Calculations on CrCl2F [Immm] with r2SCAN+U+rVV10 yield a monolayer thickness t (top to bottom atomic plane) of 3.25 Å, an interlayer spacing in the crystal of 5.80 Å and a closest atomic contact between neighboring layers of 3.62 Å.
With r2SCAN+rVV10, we obtain for Ba2CuSi [R3m] a monolayer thickness t (top to bottom atomic plane) of 4.17 Å, a monolayer strain on release from the crystal of 0.8 %, an interlayer spacing in the crystal of 8.79 Å and a closest atomic contact between neighboring layers of 5.15 Å.
With r2SCAN+rVV10, we obtain for CrSe2 [R3m] a monolayer thickness t (top to bottom atomic plane) of 3.15 Å, an interlayer spacing in the crystal of 6.42 Å and a closest atomic contact between neighboring layers of 3.79 Å.
Calculations on TaNi2TeSe [Pnma] with r2SCAN+rVV10 yield a monolayer thickness t (top to bottom atomic plane) of 5.07 Å, an interlayer spacing in the crystal of 8.24 Å and a closest atomic contact between neighboring layers of 3.86 Å.
Calculations on Ba2PdCu [R3m] with r2SCAN+rVV10 yield a monolayer thickness t (top to bottom atomic plane) of 4.01 Å, a monolayer strain on release from the crystal of 0.0 %, an interlayer spacing in the crystal of 8.29 Å and a closest atomic contact between neighboring layers of 4.97 Å.
Calculations on Zn2P2S6 [P-1] with r2SCAN+rVV10 yield a monolayer thickness t (top to bottom atomic plane) of 4.09 Å, an interlayer spacing in the crystal of 6.59 Å and a closest atomic contact between neighboring layers of 3.67 Å.
Calculations on NiGeTe4 [P2/m] with r2SCAN+rVV10 yield a monolayer thickness t (top to bottom atomic plane) of 3.24 Å, an interlayer spacing in the crystal of 5.95 Å and a closest atomic contact between neighboring layers of 3.38 Å.
With r2SCAN+U+rVV10, we obtain for Mn3Cl7F [Cm] a monolayer thickness t (top to bottom atomic plane) of 2.88 Å, a monolayer strain on release from the crystal of 0.0 %, an interlayer spacing in the crystal of 5.66 Å and a closest atomic contact between neighboring layers of 3.47 Å.
With r2SCAN+U+rVV10, we obtain for UTiCl6 [C2/m] a monolayer thickness t (top to bottom atomic plane) of 3.56 Å, an interlayer spacing in the crystal of 5.47 Å and a closest atomic contact between neighboring layers of 3.69 Å.
With r2SCAN+rVV10, we obtain for ScSeBr [Pmmn] a monolayer thickness t (top to bottom atomic plane) of 5.82 Å, an interlayer spacing in the crystal of 7.82 Å and a closest atomic contact between neighboring layers of 3.87 Å.
Calculations on Ba6NiPd2 [C2/m] with r2SCAN+rVV10 yield a monolayer thickness t (top to bottom atomic plane) of 3.36 Å, an interlayer spacing in the crystal of 7.34 Å and a closest atomic contact between neighboring layers of 4.71 Å.
With r2SCAN+rVV10, we obtain for Ge2Te3 [R-3m] a monolayer thickness t (top to bottom atomic plane) of 6.88 Å, a monolayer strain on release from the crystal of -0.3 %, an interlayer spacing in the crystal of 10.09 Å and a closest atomic contact between neighboring layers of 3.93 Å.